Task: estimate the r2SCAN+rVV10 result for the point defect Sb_Se in 2Ha-tantalum(IV) selenide (site fraction 1/16) (remark: doubtful: it includes the strain energy of another functional's geometry).
Answer: substitution energy 2.26 eV

Q: What does r2SCAN+D3(BJ)-ATM give for Ga substituting for Zn in La2ZnPtO6 (C2/m) (1 in 4)?
A: The substitution energy is 0.09 eV.

Q: What does r2SCAN+SOC give for the point defect Ag_Pt (site 2 of 2) in La3IrPt2 intermetallic (C2/m) (site fraction 1/12) (remark: doubtful: it includes the strain energy of another functional's geometry)?
A: The substitution energy is 2.12 eV.

Q: What does SevenNet-0 (machine-learned potential) give for the point defect Ge_Pb (next to 5 S and 1 Se) in Pb7SnS6Se2 (P-1) (site fraction 1/14)?
A: The substitution energy is 0.68 eV.

Q: What does r2SCAN+rVV10 give for the point defect Sn_Ga in tantalum zinc gallium carbide Ta4ZnGaC2 (P-6m2) (site fraction 1/4) (remark: doubtful)?
A: The substitution energy is 0.78 eV.

Task: estimate the PET-OMat-S (machine-learned potential) result for the point defect Zn_Ga in Sc4Co3Ga intermetallic (P4/mmm) (site fraction 1/4).
Answer: substitution energy 0.41 eV

Q: What does r2SCAN+SOC give for the point defect I_Se in Y3Sb2Se (P-3m1) (site fraction 1/4) (remark: doubtful: it includes the strain energy of another functional's geometry)?
A: The substitution energy is 2.32 eV.

Q: What does r2SCAN+D3(BJ) give for the point defect Ag_Mg in SrMg2Cu2Sn2 intermetallic (R-3m) (site fraction 1/8)?
A: The substitution energy is 0.34 eV.

Q: What does DFT-PBEsol give for the point defect Ru_Ge in GeBi4Te7 (P-3m1) (site fraction 1/4) (remark: doubtful: it includes the strain energy of another functional's geometry)?
A: The substitution energy is 1.49 eV.

Q: What does DFT-PBEsol give for the point defect Ge_In in titanium palladium indium antimonide Ti2Pd2InSb (Fdd2) (site fraction 1/4)?
A: The substitution energy is -0.20 eV.

Q: What does r2SCAN+rVV10 give for the point defect As_Si (site 3 of 3) in calcium rhodium platinum silicide Ca2RhPt3Si4 (C222) (site fraction 1/12)?
A: The substitution energy is 0.44 eV.

Task: estimate the PET-OMat-S (machine-learned potential) result for the point defect Mg_Al (site 3 of 3) in Ga5Al3N6P2 (Cm) (site fraction 1/6).
Answer: substitution energy 1.09 eV

Task: estimate the DFT (LDA) result for the point defect Al_Ge in Zr2TiGeO8 (I-4) (site fraction 1/4) (remark: doubtful: it includes the strain energy of another functional's geometry).
Answer: substitution energy -1.29 eV

Q: What does mBEEF give for the point defect As_Si in zirconium palladium silicide ZrPdSi (Pnma) (site fraction 1/8) (remark: doubtful: it includes the strain energy of another functional's geometry)?
A: The substitution energy is -0.20 eV.

Task: estimate the MS-B86bl result for the point defect Si_Se (6-fold site) in Sb2Se2Te (R3m) (site fraction 1/14) (remark: doubtful: it includes the strain energy of another functional's geometry).
Answer: substitution energy 2.14 eV

Task: estimate the DFT-HSE06 result for Hf substituting for V in CoVO4 (C2/m) (1 in 6).
Answer: substitution energy -0.61 eV

Task: estimate the DFT-r2SCAN result for Ge substituting for Al in AgAlSe2O8 (C2/m) (1 in 4).
Answer: substitution energy 6.01 eV

Task: estimate the DFT-r2SCAN result for the point defect P_N (site 6 of 6) in scandium indium gallium nitride Sc2In3GaN6 (Cm) (site fraction 1/24).
Answer: substitution energy 3.04 eV

Task: estimate the DFT-HSE06 result for the point defect Li_In in TiAl3-type Pd3In (I4/mmm) (site fraction 1/8) (remark: doubtful).
Answer: substitution energy 1.50 eV

Q: What does DFT-PBEsol give for In substituting for Ga in MnRh2Ga (P4/mmm) (1 in 8)?
A: The substitution energy is 0.97 eV.

Q: What does HSE06+D3(BJ) give for the point defect Ge_Sb (site 2 of 5) in BiSb5S2Te7 (P1) (site fraction 1/10) (remark: doubtful: it includes the strain energy of another functional's geometry)?
A: The substitution energy is 0.27 eV.

Task: estimate the DFT (LDA) result for the point defect Ag_Rh in skutterudite rhodium triphosphide (site fraction 1/8) (remark: doubtful: it includes the strain energy of another functional's geometry).
Answer: substitution energy 3.90 eV

Task: estimate the mBEEF result for the point defect Sr_Mo in magnesium molybdenum oxide Mg2Mo3O8 (P6_3mc) (site fraction 1/6) (remark: doubtful: the reference from which the result counts may be unsound).
Answer: substitution energy 1.13 eV

Q: What does DFT-HSE06 give for the point defect Pb_Ta in D022 tantalum trialuminide (site fraction 1/9)?
A: The substitution energy is 4.90 eV.